- In2AlSb2As (No. 44), (010) facet, thickness t = 19.9 Å: DFT (r2SCAN) ionization potential 4.80 eV
- Ge5Si (Imm2), (010) surface, 6.1 Å film, hydrogen-capped: PW91 ionization potential 4.70 eV
- PbCdS2 (No. 31), (100) facet, thickness t = 3.9 Å: hybrid DFT (HSE06) ionization potential 5.58 eV
- 4H-SnS2, 2D sheet, 2-layer stack: PBE+D3 ionization potential 6.76 eV [lab value: SnS2 (P-3m1): ionisation energy = 6.54 eV]
- PbSbS2Br (No. 12), (100) facet, thickness t = 20.5 Å: DFT (PBEsol) ionization potential 4.97 eV
- KCl, (110) slab, with a thickness of about 9 Å: PBEsol+D3(BJ) ionization potential 5.86 eV
- SrCl2 (Pnnm), (100) surface, 6.6 Å film: DFT (r2SCAN) ionization potential 7.78 eV
- ordered In0.5Ga0.5Sb (No. 156), (11-20) facet, thickness t = 8.9 Å: DFT (LDA) ionization potential 4.98 eV
- Sb2Se2Te (No. 160), 2D sheet, 1L nanosheet: PBE+D3(BJ) (remark: doubtful) ionization potential 4.91 eV
- Bi3SbSe2Te4 (No. 8), (010) facet, thickness t = 8.6 Å: DFT (PBEsol) ionization potential 4.74 eV
- rhombohedral perovskite BiAlO3, (11-20) facet, thickness t = 10.8 Å: DFT (PBEsol) ionization potential 5.71 eV
- KAlMo2O8 (No. 164), (10-10) facet, thickness t = 9.7 Å: DFT (PBE) ionization potential 6.33 eV
- ordered Cd0.5Zn0.5Te (No. 156), (11-20) facet, thickness t = 6.8 Å: DFT (PBE) ionization potential 5.48 eV
- ilmenite NaSbO3 (R-3), (10-11) surface, 13.5 Å film: PBE+D3(BJ) ionization potential 6.31 eV
- ordered AlTe0.5Se0.5, 2D sheet: HSE06+D3(BJ) (remark: doubtful) ionization potential 5.62 eV
- wurtzite InN, (11-20) facet, thickness t = 5.3 Å: DFT (PBEsol) ionization potential 5.27 eV
- W2MoS5Se, Bi_{S} (site 4 of 5) in a sheet, 1 in every 15 substituted: DFT (PBEsol) (remark: doubtful) ionization potential 5.59 eV
- BiTaO4 (No. 141), (110) facet, thickness t = 10.5 Å: HSE06@PBE ionization potential 8.33 eV
- NbVO5 (No. 8), (010) facet, thickness t = 3.7 Å: DFT (PBEsol) ionization potential 6.85 eV
- WSeTe, sheet: PW91 (remark: doubtful) ionization potential 5.35 eV
- SnGeSi (No. 46), (100) facet, 6.2 Å thick hydrogen-passivated film: DFT (PBE) ionization potential 4.65 eV
- MoSeTe, Te_{Se}⁰ (site 1 of 2) in a sheet, periodic cell with 36 atoms: r2SCAN+D3(BJ)-ATM (remark: doubtful) ionization potential 5.11 eV
- PbCdSeTe (No. 160), (11-20) facet, thickness t = 6.4 Å: hybrid DFT (HSE06) ionization potential 5.38 eV
- 2H-WTe2, 2D sheet, 4-layer stack: DFT (PBE) ionization potential 4.61 eV